Calculated properties

GeSb2Se4, 2D sheet / DFT (LDA) (remark: doubtful) / work function Φ: 5.85 eV
lead metastannate (PbSnO3) in C2/m, no. 12 / DFT-PBEsol / electron band mass: 0.35 m₀
HgZnC2O6 in R-3, no. 148 / DFT-PBE / electron band mass: 0.72 m₀
Nb2CuAl in Pmmm, no. 47, (001) biaxial strain, ε = -0.5% / BLYP / DOS within ~0.2 eV of E_F: 0.680 states/eV per atom
V2Co3Cu3 in C2/m, no. 12 / DFT-PBEsol / formation enthalpy: -0.01 eV per atom
molybdenum monocarbide (MoC) in F-43m, no. 216 / DFT-PBEsol / ρ: 7.145 g/cm3 / average nearest-neighbour interatomic distance: 2.012 Å / unit-cell edge length a: 4.647 Å / average distance from the Mo site to its 4 nearest neighbors: 2.012 Å [measured: MoC (hexagonal): density 8.78 g/cm³]
ReAg in Cmmm, no. 65 / DFT-r2SCAN / average volume per atom: 15.8 Å^3/atom
ZnCd2S2Se in P3m1, no. 156 / DFT-PBEsol / C33: 106.6 GPa / C44: 17.53 GPa / Poisson's ratio (Voigt–Reuss–Hill average): 0.353 / v_L (polycrystal): 4.242 km/s / v_t (polycrystal): 2.021 km/s / Debye temperature from elastic constants: 235.2 K
SnGeSe4 in P-421m / DFT-PBE / formation enthalpy: 0.01 eV per atom
Co2Ni2SiGe3 in Pm, no. 6, -1% uniaxial deformation along [010] / DFT (LDA) / DOS within ~0.2 eV of E_F: 0.372 states/eV per atom / E_strain: 0.155 meV atom⁻¹ / stress along the uniaxial loading direction (positive for tension): -0.548 GPa
ordered In0.5Ga0.5As in Cm, no. 8, +2.4% [010] uniaxial strain, lateral dimensions fixed / PET-OMat-S+D3(BJ) (machine-learned potential) / E_strain: 4.744 meV atom⁻¹ / stress along the uniaxial loading direction (positive for tension): 2.384 GPa
PrAuPb in P63/mmc / DFT-PBE / net spin moment: 0.84 Bohr magnetons per atom